{"compound": "MoZr3Nb2N6", "space_group": "P-6m2", "method": "PET-MAD-S 1.6 (machine-learned potential)", "remark": "without LO-TO splitting", "maximum zone-center phonon frequency (no LO-TO splitting) [cm⁻¹]": 665}
{"compound": "Si5C3Ge2", "space_group": "I-4m2", "system": "(001) biaxial strain, ε = -0.8%", "method": "PET-OMAD-S (machine-learned potential)", "remark": "without LO-TO splitting", "maximum zone-center phonon frequency (no LO-TO splitting) [cm⁻¹]": 732}